Simulation summary

Formula  Space group  Case  Method  Remark  Result
SnHfSe4  Imma, #74  -  DFT-PBE  -  N(E) within ~0.4 eV of EF 0.255 states/eV per atom
TaMoS2Se2  P-6m2  Bi substituting for Ta, 1 in 4  r²SCAN+rVV10  -  N(E) within ~0.4 eV of EF 0.206 states/eV per atom
Al2In2AsSb3  R3m, #160  -  DFT (r2SCAN)  -  N(E) within ~0.4 eV of EF 0.026 states/eV per atom
VZr3C4  Pm-3m, #221  Ta substitutional on vanadium, 1 of 4 replaced  optB88-vdW  -  N(E) within ~0.4 eV of EF 0.367 states/eV per atom
TiHfN2  P4/mmm, #123  neutral N interstitial, periodic cell with 32 atoms  DFT-PBE  -  N(E) within ~0.4 eV of EF 0.364 states/eV per atom
niobium disilicide  P3_212, #153  neutral Nb on the Si site, periodic cell with 27 atoms  DFT (r2SCAN)  -  N(E) within ~0.4 eV of EF 0.326 states/eV per atom
Bi3Se4  -  2D form  DFT (LDA)  -  N(E) within ~0.4 eV of EF 0.319 states/eV per atom
A15 vanadium-gallium  Pm-3n, #223  -  DFT-PBE  doubtful  N(E) within ~0.4 eV of EF 1.467 states/eV per atom; DOS spin polarization near EF -5.66 %
MoW2TaN4  Amm2, #38  C substitutional on N (next to 2 Ta and 4 W), 25% C substitution  DFT (r2SCAN)  -  N(E) within ~0.4 eV of EF 0.354 states/eV per atom
barium cuprate  Cmcm, #63  N substitutional on O (6-fold site), 25% N substitution  LAK  -  N(E) within ~0.4 eV of EF 0.451 states/eV per atom
Fe2CrTiS4  P2/m, #10  -  RPBE  doubtful  N(E) within ~0.4 eV of EF 0.649 states/eV per atom; largest local magnetic moment (spin contribution) 2.937 μ_B
Cd2SrPSb  P3m1, #156  -  DFT-PBEsol  -  N(E) within ~0.4 eV of EF 0.049 states/eV per atom
Ni7Co2Fe2Mn  Pmmm, #47  Cu substitutional on Ni (site 2 of 5), 7.14% Cu substitution  DFT-PBE  -  N(E) within ~0.4 eV of EF 0.859 states/eV per atom; DOS spin polarization near EF -41.14 %; total spin moment per cell 32.36 μ_B; largest local magnetic moment (spin contribution) 3.268 μ_B
Y2PBr2Cl  P4/mmm, #123  -  DFT-PBE  doubtful  N(E) within ~0.4 eV of EF 0.234 states/eV per atom
CrCo2Si Heusler alloy  -  -  AM05  -  N(E) within ~0.4 eV of EF 0.758 states/eV per atom; largest local magnetic moment (spin contribution) 2.010 μ_B
Zr3Hf2N5  C2/m, #12  neutral N-site vacancy (site 3 of 3), periodic cell with 30 atoms  DFT-PBEsol  -  N(E) within ~0.4 eV of EF 0.336 states/eV per atom
NbO  Pm-3m  -  LAK  -  N(E) within ~0.4 eV of EF 0.352 states/eV per atom
ZrVCN  P3m1, #156  -  DFT-PBEsol  -  N(E) within ~0.4 eV of EF 0.671 states/eV per atom; DOS spin polarization near EF -1.59 %; largest local magnetic moment (spin contribution) 0.162 μ_B
Zn6AuNi5  Pmmm, #47  -  DFT (r2SCAN)  -  N(E) within ~0.4 eV of EF 0.326 states/eV per atom
NbTi2CN2  P3m1, #156  -  DFT-PBEsol  -  N(E) within ~0.4 eV of EF 0.403 states/eV per atom
WNbS4  P-6m2, #187  neutral W interstitial, periodic cell with 24 atoms  DFT-PBE  doubtful: the average over energy may be far from the value at the Fermi level itself, and can even change the other way  N(E) within ~0.4 eV of EF 0.314 states/eV per atom
AlGaAs2  P4/mmm  -  DFT (r2SCAN)  -  N(E) within ~0.4 eV of EF 0.454 states/eV per atom
HfZrTi2N4  I4/mmm  -  DFT (r2SCAN)  -  N(E) within ~0.4 eV of EF 0.402 states/eV per atom
Na5C3N6  Im-3m, #229  -  RPBE  doubtful: the average over energy may be far from the value at the Fermi level itself, and can even change the other way  N(E) within ~0.4 eV of EF 0.366 states/eV per atom
Ti3Zr  Imm2, #44  -  WC  -  N(E) within ~0.4 eV of EF 1.329 states/eV per atom
AgCu5Sn2  Amm2  -  DFT-PBE  -  N(E) within ~0.4 eV of EF 0.259 states/eV per atom
PtPdSi2  P21/m  neutral Si vacancy (site 1 of 2), 32-atom cell  SCAN  -  N(E) within ~0.4 eV of EF 0.222 states/eV per atom
Ge2SiC  P-4m2  neutral Si-on-C antisite, 32-atom cell  r²SCAN+D3(BJ)  -  N(E) within ~0.4 eV of EF 0.045 states/eV per atom
nonacobalt octasulfide  I4/mmm, #139  -  DFT-PBEsol  -  N(E) within ~0.4 eV of EF 0.398 states/eV per atom
Si4Ge3C  P-43m, #215  Bi substitutional on Ge, 1 of 24 replaced  GFN1-xTB (tight binding)  -  N(E) within ~0.4 eV of EF 0.149 states/eV per atom
NbHfPb2O6  P4/mmm, #123  -  DFT-PBEsol  doubtful  N(E) within ~0.4 eV of EF 0.297 states/eV per atom
cubic rhenium trioxide  -  W substitutional on Re, 1 of 8 replaced  DFT-PBEsol  doubtful: the k-mesh, or the interpolation on it, may be too coarse  N(E) within ~0.4 eV of EF 0.216 states/eV per atom